Calculated properties

Calculations on PdPtSe4 (No. 12) (+0.75% isotropic strain within the (100) plane) with HSE06+D3(BJ) yield a calculated band gap of 0.00 eV.
Calculations on SnTi3C (No. 221) with DFT (PBEsol) yield a formation energy per atom of -0.67 eV atom⁻¹.
With HISS, we obtain for AgCu5 (No. 187) a calculated band gap of 0.00 eV.
With MACE-MPA-0 (machine-learned potential), we obtain for Sr2CN2O (No. 166) a formation energy per atom of -1.53 eV atom⁻¹.